Compound	Symmetry	System	Functional	Remark	Result
MnFeZnAl	Pmmm	-	PBEsol	-	total magnetic moment per atom 1.12 μ_B/atom
(110) Zr$_3$AlN surface	Cmcm	12.8 Å thin film	BEEF-vdW	-	work function φ 3.49 eV
Ti5NbCN5	P3m1	neutral C vacancy, 48-atom cell, from the pure elements	GAM	doubtful: it includes the strain energy of another functional's geometry	formation enthalpy -0.08 eV
CaV$_2$O$_5$	P2$_1$/m	Hf$_\text{Ca}$ defect, 1/4 substitution	PBEsol	doubtful: it relaxed to a cell whose proportions differ from the given one's by over 8%	total magnetization of the cell 0.213 μ_B; maximum spin magnetic moment on a single atom 1.059 μ_B
(11$\bar{2}$0) MgAu$_2$AgAl$_2$ surface	P$\bar{3}$m1	9.0 Å thin film	HSE12	doubtful	D(E) averaged from about 0.2 eV below to about 0.2 eV above E$_F$ 0.262 states/eV per atom
(11$\bar{2}$0) Mg$_3$La$_2$Zn$_3$ surface	R3m	10.0 Å thin film	SG4	-	D(E) averaged from about 0.2 eV below to about 0.2 eV above E$_F$ 0.609 states/eV per atom
KGeF$_3$	-	(100)-oriented film, ca. 14 Å thick, in the ordered crystal's own setting	HISS	-	calculated VBM–CBM gap 4.90 eV
(11$\bar{2}$0) MgTi$_2$C surface	R$\bar{3}$m	4.6 Å thin film	r²SCAN	-	E$_{surf}$ 2.23 J m⁻²
Ba$_2$InSbSe$_5$	P2$_1$	Br$_\text{Se}$ defect (next to 1 In and 2 Sb), 1/20 substitution	PBEsol	doubtful	energy of substitution -0.18 eV
SrCuNiP$_2$	I$\bar{4}$m2	-	r²SCAN	-	cell length a 4.044 angstrom; c-axis length 9.678 angstrom; volumetric mass density 5.704 g cm⁻³; mean NN distance 2.502 angstrom; separation of the closest pair of atoms 2.350 angstrom
VRh	P4/mmm	Mn substituting for V, 1 in 16	HSE06	-	D(E) averaged from about 0.4 eV below to about 0.4 eV above E$_F$ 0.618 states/eV per atom
(110) MgZr$_3$Ti$_2$ surface	P4/mmm	8.5 Å thin film	LDA	-	work function φ 3.24 eV